Computed values

hafnium zirconate (HfZrO4) (Pc), yttrium–carbon defect pair (Y_{Zr}–C_{O}), polar orthorhombic phase, Hf and Zr in alternate (001) planes, charge +1, on the O site with 2 Zr at 2.04 to 2.16 Å and 1 Hf at 2.13 Å, atom: Y with 7 O at 2.20 to 2.84 Å and 1 C at 2.60 Å, part of the defect; r2SCAN; net Bader charge on Y in the ground state: 2.23 e
aminated (001) surface of monoclinic HfO2 with 3.8 bridging NH2 and 3.8 bridging OH groups per nm², surface Hf atom (bonded to 6 O; 1.7 Å below the adsorbate-free surface's top heavy atom) beside intact adsorbed hexafluoroacetylacetone (enol), areal coverage of 0.95 per square nanometer; r2SCAN ΔSCF on r2SCAN+rVV10 geometries (remark: its lab check passed, but had no case like this; the surface is metastable, as it has a lower form; at best metastable, as a reacted form is lower; a bond of the surface opens; less sure for a transition metal in a compound); Hf 4f7/2 core-level shift with respect to the substrate line: 0.04 eV; Hf 4f7/2 core-level shift excluding final-state screening, relative to the same line of the substrate: -0.12 eV; final-state (screening) contribution to the Hf 4f7/2 binding energy shift from the substrate line: 0.16 eV
calcia (CaO) (Fm-3m), (110) face, 15.2 Å thick slab, stepped cleavage, 4.79 × 6.78 Å surface cell, O atom 1.58 Å below the topmost atom; r2SCAN; Bader charge: -1.51 e; shortest O-Ca interatomic distance: 2.245 angstrom
amorphous In-Zn oxide (In:Zn = 1:1), Zn atom (bonded to 4 O; 3.94 Å from the defect) at an O vacancy (charge +2; the missing O was bonded to 1 In and 3 Zn; nearest metals In at 1.9 Å, Zn at 2.2 Å, Zn at 2.6 Å, Zn at 3.0 Å and Zn at 3.3 Å); r2SCAN (remark: not checked against measurements; a learned potential made the glass; includes a lasting rearrangement of the glass; without the cell's charged background, about 0.2 eV higher per unit of positive charge; with the core hole its sign may differ); ΔE_B(Zn 1s, initial state) with respect to the pristine-film Zn average: 0.01 eV; initial-state chemical shift of the Zn 1s XPS binding energy from the same atom's defect-free value: 0.15 eV
bare rutile SnO2(110), ordered monolayer of the phosphonic acid C11H25O3P (R-PO(OH)2 → RPO3H* + H*, R = undecyl, H* on a surface anion), 2.33 molecules per nm², 1 per cell; BEEF-vdW on rev-vdW-DF2 geometries (remark: this kind of calculation missed its lab check; sensitive to the slab's thickness; such changes were mostly too negative; protons moved, so the layer isn't quite the equation's product); work function shift relative to the uncoated surface, from the vacuum potential step in the absence of band bending: -1.12 eV
dizinc stannate (Zn2SnO4) (P4_122), scandium at the zinc position (Sc_{Zn}), 4a site, 6-fold coordinated by O, average neighbour distance 2.13 Å, with elemental reservoirs; r2SCAN with HSE06 band edges (remark: not checked against measurements); energy of defect formation with the Fermi level at the gap centre: -5.99 eV; ground-state defect charge for E_F − E_V = E_g/2: 1 e
amorphous InZnO_x (In/Zn = 1/2), O atom (bonded to 4 Zn; 3.31 Å from the defect) at interstitial H (charge -1; as H on metal; nearest metals Zn at 1.7 Å, Zn at 1.7 Å, Zn at 2.6 Å, Zn at 2.7 Å and Zn at 2.9 Å); r2SCAN (remark: such values missed their lab check; a learned potential made the glass; usually not the lowest form at this charge; includes a lasting rearrangement of the glass; the sign means little, as η is near 1); ¹⁷O quadrupole coupling constant (C_Q): 2.24 MHz; asymmetry parameter η of the electric field gradient tensor: 0.95
adsorbed CH3C(O)2CHC(CH3)O on Ir(100); optB88-vdW//rev-vdW-DF2 (remark: the same calculation in rev-vdW-DF2 missed its lab check); formation energy relative to CH4(g), H2O(g) and H2(g): 4.10 eV
amorphous InZnO_x (In/Zn = 1/5), Zn atom (bonded to 4 O; 3.72 Å from the defect) at an O vacancy (charge 0; the missing O was bonded to 2 In and 2 Zn; nearest metals In at 1.2 Å, Zn at 2.0 Å, In at 2.5 Å, Zn at 2.7 Å and Zn at 3.6 Å); r2SCAN (remark: such values missed their lab check; a learned potential made the glass); ⁶⁷Zn quadrupole coupling constant (C_Q): 8.8 MHz; asymmetry parameter η of the electric field gradient tensor: 0.88
In-Ga-Zn oxide (amorphous, 3:2:1 metal atomic ratio), O atom (neighbours Ga at 1.81 Å (which has 4 O), In at 2.11 Å (5 O), In at 2.16 Å (6 O)), defect-free, melt-quenched sample 3, broadened by 1 eV, energy scale aligned to the experimental peak of ZnO; r2SCAN with a full core hole (remark: not checked against measurements; a learned potential made the glass); maximum cross-section σ_max of the 1st of 4 O K-edge absorption peaks: 1.01 Mb; peak absorption cross section at the oxygen K edge (2nd peak out of 4): 0.91 Mb; O K-edge NEXAFS cross section at the 3rd of 4 maxima: 0.81 Mb; O K-edge NEXAFS peak height (absolute cross section, 4th of 4 peaks): 0.34 Mb
low-cristobalite SiO2(101) with 4.9 NH2 per square nanometre, etch step (*O)SiF3 + Cl2(g) → *OCl + SiClF3(g) (Cl2 breaking the last Si-O back bond; once the site has reacted with 2 HF), lateral cell size: 1.63 nm²; HSE06-D3(BJ)//r2SCAN+rVV10 with a ωB97M-V cluster correction (remark: not checked against measurements; the surface is metastable, as it has a lower form); E_ads = E(surface + reactant) − E(surface) − E(reactant): -0.41 eV; reaction energy from separated reactants to separated products: 1.57 eV; reaction energy from separated reactants to adsorbed products: 1.25 eV; desorption energy of the gas-phase product: 0.33 eV
β-phase Si3N4 (0001) surface functionalized with NH2 at 6.0 groups/nm² and NH at 6.0 groups/nm², etch step (*N)2(*NH)SiH + HF(g) → (*N)2(*NH)SiF + H2(g) (HF replacing H), lateral cell size: 1.50 nm²; transition-state theory on HSE06-D3(BJ)//r2SCAN+rVV10 with a CCSD(T) cluster correction (remark: r2SCAN+rVV10 missed its lab check on barriers); log10 of the elementary-step rate constant in s⁻¹ from the adsorbed state at T = 25 °C: -21.1; log10 of the elementary-step rate constant in s⁻¹ from the adsorbed state at T = 250 °C: -6.4; log10 of the elementary-step rate constant in s⁻¹ from the adsorbed state at T = 600 °C: 1.4